MeOH adsorbed on α-cristobalite SiO2(101) with 2.4 OSiMe3 and 2.4 OH per nm² (coverage 0.61 per nm², intact) was studied in rev-vdW-DF2//r2SCAN+rVV10 (remark: not checked against measurements; one of several forms of this termination), where its adsorption energy (negative if bound) equals -0.71 eV.

Within ωB97M-V//r2SCAN+rVV10, SiF₂ on an unpassivated Si(100) wafer surface, p(2×2) with buckled dimers (coverage 0.85 per nm², intact) (remark: the same calculation in r2SCAN+rVV10 missed its lab check) is found to have an adsorption energy (negative if bound) of -1.90 eV.

Within RPBE-D3//r2SCAN+rVV10, RuO4 adsorbed on fluorinated α-Al2O3(0001), with 15.3 bridging F per nm² (coverage 0.73 per nm², intact) (remark: not checked against measurements) is found to have an adsorption energy (negative if bound) of -0.32 eV.

Within ωB97M-V//r2SCAN+rVV10, XeF2 adsorbed on chlorinated monoclinic HfO2(-111), with 2.3 terminal Cl and 6.9 bridging Cl per nm² (coverage 0.76 per nm², intact) (remark: not checked against measurements; at best metastable, as a reacted form is lower in r2SCAN+rVV10) is found to have an adsorption energy (negative if bound) of -0.38 eV.